DFT results

* trigonal InGaAsSb (space group P3m1, No. 156), (11-20) surface plane, 8.7 Å film: PBE average nearest-neighbor distance 2.596 Å, film thickness (nucleus to nucleus) 7.666 Å, shortest interatomic contact 2.485 Å
* trigonal In2BAs3 (space group P3m1, No. 156), (11-20) surface plane, 4.1 Å film: PBE average nearest-neighbor distance 2.321 Å, film thickness (nucleus to nucleus) 2.993 Å, shortest interatomic contact 2.018 Å
* GaAl2As3 (space group P3m1), (11-20) surface, 4.0 Å film: PBEsol average nearest-neighbor distance 2.394 Å, film thickness (nucleus to nucleus) 2.498 Å, shortest interatomic contact 2.391 Å
* monoclinic InAlGa2S6 (space group Cm, No. 8), (010) surface plane, 3.7 Å film: PBEsol average nearest-neighbor distance 2.256 Å, film thickness (nucleus to nucleus) 3.734 Å, shortest interatomic contact 2.208 Å